Calculated properties

| Crystal | Symmetry | Case | Method | Phonon frequency below which 50% of the heat is carried for a grain size of 100 nm [cm-1] | Phonon frequency below which 90% of the heat is carried for a grain size of 100 nm [cm-1] |
|---|---|---|---|---|---|
| GeP2S6 | R3 | at 300 K | r²SCAN+rVV10 | 61 | 105 |